{"compound": "substitutional P on Al sites at the Σ5 (310)[001] STGB in L1₂ Al3Sc", "system": "solute coverage 0.95 atoms/nm²", "method": "PBEsol", "remark": "not checked against measurements", "segregation energy at the most favorable site relative to the corresponding bulk Al3Sc site, negative if segregating [eV]": -1.00}